Computed values

Crystal & Case & Theory & Remark & Result \\
\hline
H/HfSi(210) (atomic adlayer, Si-terminated substrate, b < c < a) & surface cell area 1.07 nm² & optB88-vdW//rev-vdW-DF2 & not checked against measurements & average formation energy per adsorbate at a coverage of 16.8 nm⁻², relative to gas-phase H2 -0.10 eV; average formation energy per adsorbate at a coverage of 20.6 nm⁻², relative to gas-phase H2 -0.04 eV \\
adlayer of atomic Si on Si/Ti-terminated C54-TiSi2(131) (axes a < b < c) & surface cell area 1.11 nm² & r²SCAN+rVV10//rev-vdW-DF2 & not checked against measurements; the surface itself rearranges; at best metastable in rev-vdW-DF2 & average formation energy per adsorbed species at 18.1 per square nanometre, relative to SiH4 and H2 in the gas phase 0.02 eV \\
an adlayer of atomic Si on Ni-terminated δ-Ni2Si(100) (axes b < a < c) & 1.05 nm² cell & r²SCAN+rVV10//rev-vdW-DF2 & not checked against measurements & average formation energy per adsorbed species at 1.0 per square nanometre, relative to SiH4 and H2 in the gas phase -0.56 eV; average formation energy per adsorbed species at 3.8 per square nanometre, relative to SiH4 and H2 in the gas phase -0.74 eV; average formation energy per adsorbed species at 7.6 per square nanometre, relative to SiH4 and H2 in the gas phase -0.70 eV; average formation energy per adsorbed species at 9.6 per square nanometre, relative to SiH4 and H2 in the gas phase -0.61 eV; average formation energy per adsorbed species at 11.5 per square nanometre, relative to SiH4 and H2 in the gas phase -0.57 eV; average formation energy per adsorbed species at 13.4 per square nanometre, relative to SiH4 and H2 in the gas phase -0.51 eV \\
C5H4C2H5 adsorbate layer on the ruthenium (10-11) surface & surface cell area 1.59 nm² & RPBE//rev-vdW-DF2 & not checked against measurements & average formation energy per adsorbed species at 0.6 per square nanometre, relative to CH4 and H2 in the gas phase 6.93 eV; average formation energy per adsorbed species at 1.3 per square nanometre, relative to CH4 and H2 in the gas phase 7.05 eV; average formation energy per adsorbed species at 1.9 per square nanometre, relative to CH4 and H2 in the gas phase 7.21 eV; average formation energy per adsorbed species at 2.5 per square nanometre, relative to CH4 and H2 in the gas phase 7.22 eV; average formation energy per adsorbed species at 3.2 per square nanometre, relative to CH4 and H2 in the gas phase 7.89 eV; average formation energy per adsorbed species at 3.8 per square nanometre, relative to CH4 and H2 in the gas phase 8.20 eV \\
adlayer of atomic Mo on Mo/Si-terminated tetragonal MoSi2(110) & surface cell area 1.25 nm² & optB88-vdW//rev-vdW-DF2 & not checked against measurements & adlayer formation energy per adsorbate at 0.8/nm², with bulk Mo as the reference state 1.81 eV; adlayer formation energy per adsorbate at 16.8/nm², with bulk Mo as the reference state 0.65 eV \\
adsorbed OH on the Co/Si-terminated (110) surface of CoSi2 & surface cell area 1.21 nm² & RPBE//rev-vdW-DF2 & not checked against measurements & average formation energy per adsorbed species at 0.8 per square nanometre, relative to H2O and H2 in the gas phase -0.60 eV; average formation energy per adsorbed species at 3.3 per square nanometre, relative to H2O and H2 in the gas phase -0.52 eV; average formation energy per adsorbed species at 8.2 per square nanometre, relative to H2O and H2 in the gas phase -0.46 eV; average formation energy per adsorbed species at 13.2 per square nanometre, relative to H2O and H2 in the gas phase -0.35 eV \\
atomic Si adlayer on Co(0001) & surface cell area 0.85 nm² & RPBE//rev-vdW-DF2 & not checked against measurements & average formation energy per adsorbed species at 1.2 per square nanometre, relative to SiH4 and H2 in the gas phase -0.11 eV; average formation energy per adsorbed species at 11.8 per square nanometre, relative to SiH4 and H2 in the gas phase -0.56 eV; average formation energy per adsorbed species at 14.1 per square nanometre, relative to SiH4 and H2 in the gas phase -0.48 eV; average formation energy per adsorbed species at 18.8 per square nanometre, relative to SiH4 and H2 in the gas phase -0.18 eV \\
Me-amd-covered Ni/Si-terminated NiSi(111) & 1.16 nm² cell, Me-amd: N,N'-dimethylacetamidinate & RPBE//rev-vdW-DF2 & not checked against measurements; a forced packing, past saturation & coverage-dependent average formation energy per adsorbate, θ = 4.3 nm⁻², relative to CH4, NH3 and H2 in the gas phase 6.31 eV; coverage-dependent average formation energy per adsorbate, θ = 5.2 nm⁻², relative to CH4, NH3 and H2 in the gas phase 7.10 eV \\
γ-TiAl(110) (Al termination) with a CH3CH(CH2)CH3 adlayer & surface cell area 1.37 nm² & r²SCAN+rVV10//rev-vdW-DF2 & not checked against measurements; the surface itself rearranges; at best metastable in rev-vdW-DF2; the slab's lower magnetic state isn't used & average formation energy per adsorbed species at 5.8 per square nanometre, relative to CH4 and H2 in the gas phase 3.19 eV \\
an adlayer of CHC on Al/Ir-terminated IrAl(110) & 1.02 nm² cell & rev-vdW-DF2 & not checked against measurements & average formation energy per adsorbed species at 1.0 per square nanometre, relative to CH4 and H2 in the gas phase 2.89 eV; average formation energy per adsorbed species at 2.0 per square nanometre, relative to CH4 and H2 in the gas phase 2.96 eV; average formation energy per adsorbed species at 2.9 per square nanometre, relative to CH4 and H2 in the gas phase 3.00 eV; average formation energy per adsorbed species at 3.9 per square nanometre, relative to CH4 and H2 in the gas phase 3.11 eV; average formation energy per adsorbed species at 4.9 per square nanometre, relative to CH4 and H2 in the gas phase 3.17 eV; average formation energy per adsorbed species at 5.9 per square nanometre, relative to CH4 and H2 in the gas phase 3.22 eV \\
an adlayer of BH on Mo(321) & 1.11 nm² cell & rev-vdW-DF2 & - & average formation energy per adsorbed species at 16.2 per square nanometre, relative to BH3 and H2 in the gas phase -1.84 eV; average formation energy per adsorbed species at 21.6 per square nanometre, relative to BH3 and H2 in the gas phase -1.66 eV; average formation energy per adsorbed species at 22.5 per square nanometre, relative to BH3 and H2 in the gas phase -1.62 eV; average formation energy per adsorbed species at 23.4 per square nanometre, relative to BH3 and H2 in the gas phase -1.59 eV \\
CH adlayer on the Mo/N-terminated β-Mo2N(001) surface & surface cell area 1.08 nm² & r²SCAN+rVV10//rev-vdW-DF2 & not checked against measurements & average formation energy per adsorbed species at 0.9 per square nanometre, relative to CH4 and H2 in the gas phase 0.44 eV; average formation energy per adsorbed species at 3.7 per square nanometre, relative to CH4 and H2 in the gas phase 0.65 eV; average formation energy per adsorbed species at 5.6 per square nanometre, relative to CH4 and H2 in the gas phase 0.78 eV \\